We ran HISS on oxygen vacancy in amorphous Al–Sn–Zn–O (Al:Sn:Zn = 1:2:4) (Fermi level at the conduction band minimum (CBM), statistics over 12 possible electron trap sites) (remark: a learned potential made the glass; not checked against measurements) and found that its percentage of sites whose stable charge state is 0 is 100 %.